Simulation summary

Crystal	Symmetry	Case	Theory	Volume [Å³/atom]
CdZnSe2	P63mc	-3% biaxial strain in the (0001) plane	PBEsol	24.3